[HSE06] O vacancy near the interface of nitrided SiO2 on Si0.75Ge0.25(110) strained to Si, 3.4 Å into the amorphous SiO2 from interface 1, at a site bonded to 2 Si (remark: one site in one model; shallow levels aren't counted): charge state stable throughout the band gap of Si₀.₇₅Ge₀.₂₅ = 0.00 e
[HSE06] interstitial germanium near the interface of a HfO₂/SiO₂ stack on Si₀.₇₅Ge₀.₂₅(001) strained to the Si lattice, 1.4 Å into the amorphous SiO2 from interface 4, the lower (001) face of Si0.75Ge0.25 against SiO2, bonded to 3 O at charge +2, bonded to 1 H + 1 O + 2 Si at charge 0 (remark: one site in one model; shallow levels aren't counted; the defect moves or rebonds away from this site): charge state stable throughout the band gap of Si₀.₇₅Ge₀.₂₅ = 0.00 e